Calculated properties

ordered Fe3Si0.5Ge0.5 (#200), 1 + 1 superlattice | PBEsol | Debye temperature (elastic): 497.8 K
ordered NbSn0.5Si0.5As (#115), 1 + 1 superlattice | PET-OMat-S (machine-learned potential) | Debye temperature (elastic): 397.9 K